Computed values

According to PBEsol, ZnPbGeSe4 (#82) has a harmonic average of the effective mass of holes over crystal directions of 0.848 mₑ.
At the PBEsol level, MoSnO5 (#6) (remark: doubtful) shows a harmonic average of the effective mass of holes over crystal directions of 2.054 mₑ.
According to LDA, YGe2SbTe5 (P3m1) has a harmonic average of the effective mass of holes over crystal directions of 0.158 mₑ.
According to optB88-vdW, Sn4ZrSe10 (P-3m1) has a harmonic average of the effective mass of holes over crystal directions of 0.499 mₑ.
At the r2SCAN level, AlYSc2O6 (#187) (remark: doubtful) shows a harmonic average of the effective mass of holes over crystal directions of 2.982 mₑ.
At the PBE+D3 level, ZnCdLi2P2 (#160) (-3% uniaxial strain parallel to [1-100]) shows a harmonic average of the effective mass of holes over crystal directions of 0.216 mₑ.
According to r2SCAN, CdPbS2 (#156) (remark: doubtful) has a harmonic average of the effective mass of holes over crystal directions of 0.768 mₑ.
According to mBJ, NbGaPb2O6 (#123) has a harmonic average of the effective mass of holes over crystal directions of 0.619 mₑ.
At the PBE level, Zn2CdMgS4 (#156) shows a harmonic average of the effective mass of holes over crystal directions of 0.537 mₑ.
At the PBE level, a 2D form of As4Se4BrClI2 shows a harmonic average of the effective mass of holes over crystal directions of 0.960 mₑ.
According to PBEsol, Cd2Zn8S8TeSe (Pm) (-0.75% uniaxial strain along [100]) has a harmonic average of the effective mass of holes over crystal directions of 0.318 mₑ, an energy relative to the unstrained structure of 0.311 meV per atom and a uniaxial tensile stress (negative in compression) of -0.556 GPa.
According to PBEsol, CsBr (#221) (lattice parameters set to TlBr values) has a harmonic average of the effective mass of holes over crystal directions of 0.701 mₑ, a G_VRH of 23.05 GPa, a Hill-averaged Young's modulus of 60.05 GPa, a single-crystal elastic constant C11 of 68.13 GPa and a single-crystal elastic constant C12 of 42.02 GPa. In the lab, unstrained CsBr (CsCl structure, Pm-3m) shows a shear modulus of 8.85 GPa (polycrystal, 298 K, Voigt-Reuss-Hill average of single-crystal constants, from single-crystal elastic constants). In the lab, unstrained CsBr (cubic, Pm-3m) shows a Young's modulus of 23 GPa (293 K, polycrystalline average calculated from single-crystal elastic data).